First-principles data

He + Xe system (two neutral atoms in free space), lowest-energy state found, classical scattering from the repulsive branch, as a function of c.m. collision energy; scalar-relativistic ωB97M-V (remark: the same calculation in r2SCAN missed its lab check on noble gases' repulsion below 80 eV); momentum-transport cross section for collisions at 100 eV: 2.05 Å²; momentum-transport cross section for collisions at 300 eV: 1.00 Å²; momentum-transport cross section for collisions at 1000 eV: 0.388 Å²; momentum-transport cross section for collisions at 3000 eV: 0.144 Å²
an isolated pair of neutral Te and La atoms, lowest electronic state found, classical scattering by the repulsive part of the potential, by centre-of-mass energy; scalar-relativistic MP2 (remark: not checked against measurements; less sure, as one determinant describes the pair poorly); momentum-transport cross section for collisions at 100 eV: 6.47 Å²; momentum-transport cross section for collisions at 300 eV: 3.98 Å²; momentum-transport cross section for collisions at 1000 eV: 2.17 Å²; momentum-transport cross section for collisions at 3000 eV: 1.15 Å²
Rh + La system (two neutral atoms in free space), lowest-energy state found, classical scattering from the repulsive branch, as a function of c.m. collision energy; scalar-relativistic CCSD(T) (remark: not checked against measurements; less sure, as one determinant describes the pair poorly); momentum-transport cross section for collisions at 100 eV: 4.98 Å²; momentum-transport cross section for collisions at 300 eV: 3.42 Å²; momentum-transport cross section for collisions at 1000 eV: 2.00 Å²
F + La system (two neutral atoms in free space), lowest-energy state found, classical scattering from the repulsive branch, as a function of c.m. collision energy; scalar-relativistic LDA (remark: not checked against measurements); momentum-transport cross section for collisions at 100 eV: 3.06 Å²; momentum-transport cross section for collisions at 300 eV: 1.96 Å²; momentum-transport cross section for collisions at 1000 eV: 0.987 Å²
F + Sb system (two neutral atoms in free space), lowest-energy state found, classical scattering from the repulsive branch, as a function of c.m. collision energy; scalar-relativistic ωB97M-V (remark: not checked against measurements); momentum-transport cross section for collisions at 100 eV: 3.25 Å²; momentum-transport cross section for collisions at 300 eV: 1.96 Å²; momentum-transport cross section for collisions at 1000 eV: 0.958 Å²; momentum-transport cross section for collisions at 3000 eV: 0.445 Å²
Al + Sb system (two neutral atoms in free space), lowest-energy state found, classical scattering from the repulsive branch, as a function of c.m. collision energy; scalar-relativistic ωB97M-V (remark: not checked against measurements); momentum-transport cross section for collisions at 100 eV: 3.87 Å²; momentum-transport cross section for collisions at 300 eV: 2.33 Å²; momentum-transport cross section for collisions at 1000 eV: 1.20 Å²
an isolated pair of neutral Cs and Ta atoms, lowest electronic state found, classical scattering by the repulsive part of the potential, by centre-of-mass energy; scalar-relativistic ωB97M-V (remark: not checked against measurements); momentum-transport cross section for collisions at 100 eV: 5.98 Å²; momentum-transport cross section for collisions at 300 eV: 3.81 Å²; momentum-transport cross section for collisions at 1000 eV: 2.15 Å²; momentum-transport cross section for collisions at 3000 eV: 1.21 Å²
Zr + Tl system (two neutral atoms in free space), lowest-energy state found, classical scattering from the repulsive branch, as a function of c.m. collision energy; scalar-relativistic LDA (remark: not checked against measurements); momentum-transport cross section for collisions at 100 eV: 5.55 Å²; momentum-transport cross section for collisions at 300 eV: 3.55 Å²; momentum-transport cross section for collisions at 1000 eV: 2.04 Å²; momentum-transport cross section for collisions at 3000 eV: 1.13 Å²
Zr + Nb system (two neutral atoms in free space), lowest-energy state found, classical scattering from the repulsive branch, as a function of c.m. collision energy; scalar-relativistic r2SCAN (remark: not checked against measurements); momentum-transport cross section for collisions at 100 eV: 4.59 Å²; momentum-transport cross section for collisions at 300 eV: 3.03 Å²; momentum-transport cross section for collisions at 1000 eV: 1.69 Å²; momentum-transport cross section for collisions at 3000 eV: 0.879 Å²
I + Cs system (two neutral atoms in free space), lowest-energy state found, classical scattering from the repulsive branch, as a function of c.m. collision energy; scalar-relativistic MP2 (remark: not checked against measurements); momentum-transport cross section for collisions at 100 eV: 6.79 Å²; momentum-transport cross section for collisions at 300 eV: 4.10 Å²
Ge + Re system (two neutral atoms in free space), lowest-energy state found, classical scattering from the repulsive branch, as a function of c.m. collision energy; scalar-relativistic ωB97M-V (remark: not checked against measurements); momentum-transport cross section for collisions at 100 eV: 4.63 Å²; momentum-transport cross section for collisions at 300 eV: 2.96 Å²; momentum-transport cross section for collisions at 1000 eV: 1.68 Å²; momentum-transport cross section for collisions at 3000 eV: 0.945 Å²
Ru + Sn system (two neutral atoms in free space), lowest-energy state found, classical scattering from the repulsive branch, as a function of c.m. collision energy; scalar-relativistic MP2 (remark: not checked against measurements; far from CCSD(T), as second order isn't enough); momentum-transport cross section for collisions at 100 eV: 5.24 Å²